ferroelectric t-PbZr0.5Ti0.5O3(001) (P4mm) between (001)-oriented chromium plates with no voltage across them (16 cation planes thick, ending in (Zr,Ti)O2 below and PbO above, ordered alloy, bcc Cr strained to fit the film, abrupt single-domain model, polarized away from the top interface, at the interface that the polarization points toward) was studied in r2SCAN+rVV10 (remark: not checked against measurements), where its number of contacts per unit area between film O and electrode Cr atoms equals 12.6 per nm², its minimum O(film)–Cr(electrode) interatomic distance d_min equals 2.00 Å, its mean separation of film O and electrode Cr atoms in contact across the interface equals 2.01 Å, its number of contacts per unit area between film Ti and electrode Cr atoms equals 15.7 per nm², its minimum Ti(film)–Cr(electrode) interatomic distance d_min equals 2.60 Å and its mean separation of film Ti and electrode Cr atoms in contact across the interface equals 2.69 Å.